DFT results

Crystal, System, Theory, Remark, Result
amorphous In-Zn oxide (In:Zn = 1:2), "Zn atom (bonded to 4 O and 1 H; to 5 O without the defect; 2.15 Å from the defect) at an O vacancy holding one H (charge +1; as H on metal; the missing O was bonded to 1 In and 3 Zn; nearest metals Zn at 1.7 Å, Zn at 2.0 Å, Zn at 2.3 Å, In at 2.8 Å and In at 3.1 Å)", LAK on r2SCAN geometries, such values missed their lab check; a learned potential made the glass; includes a lasting rearrangement of the glass, quadrupole coupling C_Q of ⁶⁷Zn 30.2 MHz
a-Ga-Zn-O (cation ratio Ga:Zn = 5:1), "Zn atom (bonded to 5 O at 2.02 to 2.16 Å), melt-quench model no. 8, without defects", LAK on r2SCAN geometries, such values missed their lab check; a learned potential made the glass, quadrupole coupling C_Q of ⁶⁷Zn 11.8 MHz
amorphous Ga-Zn oxide (Ga:Zn = 1:2), "Zn atom (bonded to 4 O at 1.93 to 2.04 Å) (the higher in coupling of 2 such), defect-free, quenched sample 4", LAK on r2SCAN geometries, such values missed their lab check; a learned potential made the glass, quadrupole coupling C_Q of ⁶⁷Zn 16.6 MHz
a-In-Zn-O (cation ratio In:Zn = 1:1), "Zn atom (bonded to 4 O; 3.93 Å from the defect) at interstitial H (charge -1; as a hydroxyl; nearest metals Zn at 2.5 Å, In at 2.6 Å, In at 2.8 Å, Zn at 2.8 Å and In at 3.5 Å)", r2SCAN, "such values missed their lab check; a learned potential made the glass; it may ionize in a larger cell; metals trap two of the electrons, and in HSE06 such forms are almost never as stable as charge +1; includes a lasting rearrangement of the glass", quadrupole coupling C_Q of ⁶⁷Zn 20.4 MHz; field-gradient asymmetry η 0.39
a-Ga-Zn-O (cation ratio Ga:Zn = 1:5), "Zn atom (bonded to 4 O; 3.51 Å from the defect) at an O vacancy holding two H (charge 0; as two H on metals; the missing O was bonded to 4 Zn; nearest metals Zn at 1.6 Å, Zn at 2.1 Å, Zn at 2.1 Å, Zn at 2.7 Å and Zn at 3.5 Å)", LAK on r2SCAN geometries, such values missed their lab check; a learned potential made the glass; includes a lasting rearrangement of the glass, quadrupole coupling C_Q of ⁶⁷Zn 18.7 MHz
amorphous InGaZnO_x (In/Ga/Zn molar ratio 1/3/2), "Zn atom (bonded to 5 O; 3.90 Å from the defect) at an O vacancy with one H 3.6 Å away (charge -1; as H on metal; the missing O was bonded to 1 Ga and 3 Zn; the metals nearest to the vacant site are Zn at 1.2 Å, Ga at 1.6 Å, Zn at 2.4 Å, Ga at 3.0 Å and Ga at 3.5 Å)", LAK on r2SCAN geometries, "such values missed their lab check; a learned potential made the glass; metals trap two of the electrons, and in HSE06 such forms are almost never as stable as charge +1", quadrupole coupling C_Q of ⁶⁷Zn 28.9 MHz
amorphous InGaZnO_x (In/Ga/Zn molar ratio 1/1/4), "Zn atom (bonded to 4 O; 4.00 Å from the defect) at interstitial H (charge -1; as H on metal; nearest metals Zn at 1.6 Å, Zn at 1.7 Å, In at 2.9 Å, In at 2.9 Å and Zn at 3.0 Å)", LAK on r2SCAN geometries, such values missed their lab check; a learned potential made the glass; usually not the lowest form at this charge, quadrupole coupling C_Q of ⁶⁷Zn 44.0 MHz
a-In-Zn-O (cation ratio In:Zn = 1:3), "Zn atom (bonded to 4 O; 3.32 Å from the defect) at interstitial H (charge +1; as a hydroxyl; nearest metals Zn at 2.4 Å, Zn at 2.5 Å, Zn at 2.7 Å, In at 2.8 Å and Zn at 3.0 Å)", HSE06 on r2SCAN geometries, such values missed their lab check; a learned potential made the glass, quadrupole coupling C_Q of ⁶⁷Zn -12.2 MHz